Simulation summary

With r2SCAN ΔSCF on r2SCAN+rVV10 geometries, we obtain for a surface Hf atom (bonded to 6 O, and to F of the adsorbate; 3.3 Å below the adsorbate-free surface's top heavy atom) beside intact adsorbed BF3 on non-crystalline HfO$_2$ carrying 6.7 OH per nm² of surface (coverage 0.84 per nm²) (remark: its lab check passed, but had no case like this; one small patch, and a learned potential made the glass; its calibration, in a metal, may not carry over; a bond of the surface opens; less sure for a transition metal in a compound) a Hf 4f7/2 core-electron binding energy (CEBE) from the adsorbate-free substrate's vacuum level on a scale anchored to one measured line of 20.94 eV.
With PBEsol ΔSCF on r2SCAN+rVV10 geometries, we obtain for a Hf atom (in Cl3H2HfO3Zr; bonded to 3 O, and to 2 O of the surface) of the adsorbed product of the step Hf-O-H* + ZrCl4 → Hf-O-ZrCl3* + HCl (earlier: HfCl4 binds at O-H and loses Cl as HCl, then H2O replaces the grafted group's Cl with OH, releasing HCl (three times)) on α-cristobalite SiO2(101) with 4.9 single silanols per nm² (coverage 0.61 per nm²) (remark: its lab check passed, but had no case like this; its calibration, in a metal, may not carry over; the product may have lower forms; less sure for a transition metal in a compound) a Hf 4f7/2 core-electron binding energy (CEBE) from the adsorbate-free substrate's vacuum level on a scale anchored to one measured line of 22.73 eV.